Computed values

compound; symmetry; theory; ΔE_f [eV/atom]; measured
ordered CaSn2.5Ge0.5; P4/mmm; r2SCAN; -0.31; -
lithium metaborate; Cmc21; HSE06; -2.47; LiBO2 (P21/c): formation enthalpy -246.7 kcal/mol (298 K)
ScLiTe2; P-3m1; r2SCAN; -1.36; -
Be7Se4S3; P63; HSEsol; -1.06; -
YMgAg; P-62m; PBE; -0.30; -
LaCoSi; P4/nmm; PBE; -0.68; -
AuPd; I41/amd; r2SCAN+rVV10; -0.11; -
ZrCrP; Pnma; PBE; -0.95; -
VAgTl2O4; P21/m; r2SCAN+rVV10; -1.54; -
holmium oxide chloride; P4/nmm; r2SCAN+rVV10; -3.56; formation enthalpy -239.2 kcal/mol (298 K)
AlMnTh; P4/nmm; r2SCAN; -0.24; -
Hg2PCl2; C2/m; r2SCAN+rVV10; -0.63; -